Task: estimate the DFT-r2SCAN result for ZrNiB4 (space group Cmmm, #65).
Answer: theoretical density 6.03 g/cm^3, energy above the convex hull of competing phases 9 meV per atom, cohesive energy of the solid 6.46 eV/atom and density of states at the Fermi energy 0.29 per eV per atom